Computed values

crystal, space group, system, theory, remark, ⁶⁹Ga principal hyperfine coupling constant (smallest in magnitude) [MHz], intermediate-magnitude principal value of the ⁶⁹Ga hyperfine tensor [MHz], gallium-69 hyperfine parameter along the principal axis of strongest coupling [MHz]
wurtzite GaN, "P63mc, #186", "Mn-Zn pair (MnGa–ZnGa), charge -1, spin 2, about Cs symmetry, nucleus: Ga with 4 N at 1.92 to 1.95 Å, 3.2 Å from the atom with the most spin, mean of 2 alike", DFT-HSE06, the isotropic part lacks core polarization, 11.0, 12.0, 14.1